| crystal | symmetry | case | theory | volume per atom [Å³ per atom] |
|---|---|---|---|---|
| Sc-Rh-Pt compound Sc$_3$Rh$_2$Pt | P4/mmm | - | SOGGA11 | 17.5 |
| Cu2Te2S | C2/m | - | HSE06 | 22.9 |
| PbSSeSn | R3m | at a pressure of 4.5 GPa | SevenNet-0 (machine-learned potential) | 25.4 |
| aluminum phosphide AlP | P4$_2$/mnm | - | PET-MAD-S 1.6 (machine-learned potential) | 21.5 |
| scandium zirconium vanadium antimonide ScZrV$_2$Sb$_2$ | I4mm | - | r2SCAN+SOC | 19.4 |
| zinc cadmium sulfide ZnCd$_2$S$_3$ | Cmc2$_1$ | - | PBEsol | 22.7 |
| beryllium cadmium oxide BeCdO$_2$ | Pmc2$_1$ | - | PBEsol | 10.6 |
| Ba6Se3TeS2 | C2/m | -2% biaxial strain in the (001) plane | r²SCAN | 35.7 |